DFT results

Formula  Space group  Case  Method  Remark  Substitution energy [eV]
CuAu₃Ba₂As₄  C222  Li replacing Au (5-fold site), 1 out of 9  PET-OMAD-S (machine-learned potential)  -  -0.50
NiTiP  Pnma  Pt replacing Ni, 1 out of 8  PBEsol  -  0.59
PtTaSe₂Te₂  P3̄m1  As replacing Se, 1 out of 8  MACE-MPA-0 (machine-learned potential)  doubtful: it includes the strain energy of another functional's geometry  0.40
C15 Co₂Ti  -  Al replacing Co, 1 out of 16  r²SCAN+rVV10  -  -0.81